Calculated properties

DFT-HSE06 gives N on Ga's site in wurtzite GaN (space group P63mc) (charge +3, spin 1/2, about Cs symmetry) a net spin on all the Ga atoms of -0.01 electrons and a net spin on all the N atoms of 1.01 electrons.

DD-PBE0 on HSE06 geometries gives N on O's site next to a vacancy of In in InGaZnO4 (space group P2/m) (Ga and Zn ordered in rows, charge 0, spin 1, on the In site with 6 O at a mean 2.19 Å and the O site with 1 Ga and 3 In at a mean 2.15 Å, about C1 symmetry) a net spin on all the Ga atoms of 0.00 electrons, a net spin on all the In atoms of 0.08 electrons, a net spin on all the N atoms of 0.86 electrons, a net spin on all the O atoms of 1.00 electrons and a net spin on all the Zn atoms of 0.05 electrons.

DD-PBE0 on HSE06 geometries predicts that Ni incorporated on the Ga sublattice (Ni_Ga) in beta-Ga2O3 (space group C2/m) (0 charge state, spin-1/2, at the Ga site with 6 O neighbors at an average distance of 2.00 Å, near-C1 symmetry) has a net spin on all the Ga atoms of 0.01 electrons, a net spin on all the Ni atoms of 0.91 electrons and a net spin on all the O atoms of 0.08 electrons.

DFT-HSE06 gives a vacant Ga site (Va_Ga) in zinc-blende GaP (space group F-43m) (0 charge state, S = 3/2, nearly tetrahedral (Td) symmetry) a net spin on all the Ga atoms of 0.25 electrons and a net spin on all the P atoms of 2.75 electrons.